Calculated properties

amorphous InGaZnO4, O atom (bonded to 3 In and 1 Zn; 3.67 Å from the defect) at an O vacancy (charge +2; the missing O was bonded to 3 In and 1 Zn; nearest metals In at 2.2 Å, Zn at 2.3 Å, In at 2.4 Å, In at 2.6 Å and Ga at 3.1 Å) by r2SCAN (remark: not checked against measurements; a learned potential made the glass; without the cell's charged background, about 0.2 eV higher per unit of positive charge; with the core hole its sign may differ) → O 1s binding energy shift in the initial-state approximation, relative to the O mean in the pristine film 0.40 eV, initial-state O 1s core-level binding energy shift relative to the same atom in the defect-free structure 0.47 eV
gas-phase dissociation WO2H(OiPr)⁺ → WO2H⁺ + OiPr by ωB97M-V//ωB97X-D3(BJ) (remark: not checked against measurements) → energy change on dissociation at 0 K 3.73 eV
wurtzite gallium nitride, Ta_{i}, most favourable atomic arrangement for each defect charge by r2SCAN (remark: the same atoms are lower as another defect; not checked against measurements) → ΔV_rel (q = +2, EF = EV) 23.5 Å^3, relaxation volume at charge +2, Fermi level at the bottom of the conduction band 34.9 Å^3, slope of defect formation energy vs. (001) biaxial tensile strain, charge state +2, Fermi level at VBM -462 meV/%, dE_f/dε for uniaxial stress ∥ [100] (ε > 0 in tension, q = +2, EF = E_VBM, min. over orientations) -163 meV/%, formation energy change per unit tensile strain under [100] uniaxial stress, highest value over orientations, q = +2, EF at the valence band maximum -152 meV/%
a-GaZnO (Ga:Zn = 1:2), H atom (of a hydroxyl; nearest O at 0.979 and 2.01 Å; its O has Ga at 1.97 Å (which has 4 O), Zn at 1.98 Å (4 O)) at interstitial H (charge +1; as a hydroxyl; nearest metals Zn at 2.3 Å, Ga at 2.4 Å, Ga at 2.8 Å, Zn at 3.0 Å and Zn at 3.1 Å) by r2SCAN (remark: such values missed their lab check, which had only other elements; a learned potential made the glass; includes a lasting rearrangement of the glass) → ²H NMR quadrupolar coupling parameter C_Q 0.257 MHz, electric field gradient asymmetry parameter 0.10
reaction Si(OH)3-SiH3 + H2F3⁻ (Si-Si cleavage, aqueous, Si cluster model), associative attack at 1 molar etchant, with 3 more water molecules included explicitly by DLPNO-CCSD(T)/CBS//B3LYP-D4 plus ωB97M-V/SMD solvation (remark: this method missed its lab check) → activation free energy at 25 °C (largest rise from the reactants or any earlier minimum) 57.5 kJ/mol, log10(k_Eyring/s⁻¹) per bond at 25 °C with 1 mol/L etchant 2.7
interstitial oxygen in amorphous indium zinc oxide (In:Zn = 2:1), where the defect of charge 0 is a peroxide species, first O coordinated to Zn at 2.08 Å and In at 2.18 and 2.44 Å, second to In at 2.26 and 2.27 Å by HSE06 (relaxed in HSE06) (remark: a learned potential made the glass; not checked against measurements, and a related check on crystals missed; one site in one model; includes a lasting rearrangement of the glass) → (0/-1) acceptor level below the conduction band 0.45 eV, (-1/-2) double acceptor level below the conduction band 1.22 eV, (0/-2) transition level above the valence band 1.18 eV, (0/-1) acceptor level above the valence band 1.56 eV, (-1/-2) double acceptor level above the valence band 0.80 eV
gas-phase dissociative electron attachment e⁻ + MoOCl(OEt) → MoO(OEt) + Cl⁻ by B2GP-PLYP-D3(BJ)//ωB97X-D3(BJ) (remark: not checked against measurements) → Eth (thermochemical, 0 K) 0.86 eV
a bilayer of α-In2Se3 (fourfold side up) on α-In2Se3 (fourfold side down) sliding from AbBcA BaCcB to AbBcA CbAaC stacking, at -4% biaxial strain, sites lettered from the bottom, anions in capitals by rev-vdW-DF2 (remark: the same calculation in r2SCAN+rVV10 missed its lab check; a layer's own planes slip at some shifts, so it may keep its form only by symmetry; sensitive to the choice of valence shells) → domain wall (DW) width (shear type, Frenkel-Kontorova estimate) 3.61 nm